Computed values

Tl$_{2}$SrXeS$_{2}$ in R$\bar{3}$m, #166 was studied in r²SCAN+rVV10, where its magnetic moment per atom equals 0.0 μB per atom.